Computed values

compound & space group & theory & remark & Hill-averaged shear modulus GH [GPa] & VRH Young's modulus [GPa] & νH & polycrystalline longitudinal sound velocity [km/s] & speed of sound (shear waves, polycrystal) [km/s] & Debye temperature from elastic constants [K] \\
\hline
monoclinic AuCrO2 & C2/m, No. 12 & PET-OMat-S (machine-learned potential) & doubtful: it relaxed to a cell whose proportions differ from the given one's by over 8% & 55.18 & 147.7 & 0.338 & 4.941 & 2.442 & 350.7 \\